Calculated properties

According to LDA+U, Ti2NiO5 (space group Cmcm, #63) has a total magnetic moment per atom of 0.2 μB/atom.